Calculated properties

r2SCAN meta-GGA gives Ba2Cu2ZrS5 (#12) a single-crystal elastic constant C11 of 90.9 GPa, a single-crystal elastic constant C12 of 40.8 GPa, a single-crystal elastic constant C13 of 45.6 GPa, a single-crystal elastic constant C22 of 128 GPa, a single-crystal elastic constant C23 of 24.7 GPa and a single-crystal elastic constant C33 of 97.6 GPa.
r²SCAN+rVV10 gives orthorhombic BaBr2 (Pnma) a single-crystal elastic constant C44 of 9.4 GPa, a single-crystal elastic constant C55 of 12.6 GPa and a single-crystal elastic constant C66 of 18.7 GPa.
r²SCAN+rVV10 gives barium hexafluorophosphate (#1) a single-crystal elastic constant C44 of 8.1 GPa, a single-crystal elastic constant C55 of 7.1 GPa, a single-crystal elastic constant C66 of 9.6 GPa, a single-crystal elastic constant C14 of 1.5 GPa, a single-crystal elastic constant C15 of -1.6 GPa and a single-crystal elastic constant C16 of -0.4 GPa.
r2SCAN meta-GGA gives BaTa2F12 (P1) a single-crystal elastic constant C45 of -2.5 GPa, a single-crystal elastic constant C46 of 0.3 GPa and a single-crystal elastic constant C56 of -0.3 GPa.